Calculated properties

InCu3O2 [Pmma] | r2SCAN (remark: doubtful) | enthalpy of formation -0.48 eV per atom
AuNi2Sn [Ama2, No. 40] | PBEsol | V/N 14.5 Å³/atom
SnPb4SSe4 [C2/m, No. 12] | GLLB-SC (remark: doubtful) | directional harmonic mean hole mass ⟨1/mh*⟩⁻¹ 0.110 m_e
K2ZrO3 [Pnma, No. 62] | GLLB-SC | conduction-band effective mass 0.59 m_e